Computed values

1. TiSn$_{3}$S$_{7}$Te (R3m, #160): SevenNet-0 (machine-learned potential) E$_{form}$ -0.58 eV/atom
2. SnPbGe$_{2}$ (R3m, #160): PET-OMat-S (machine-learned potential) E$_{form}$ 0.15 eV/atom
3. Pt$_{5}$SbSi (P4/mmm, #123): MACE-MPA-0 (machine-learned potential) E$_{form}$ -0.44 eV/atom
4. Pb$_{2}$HfZrO$_{6}$ (P4/mmm, #123): vdW-DF-cx (remark: doubtful: it includes the strain energy of another functional's geometry) E$_{form}$ -2.72 eV/atom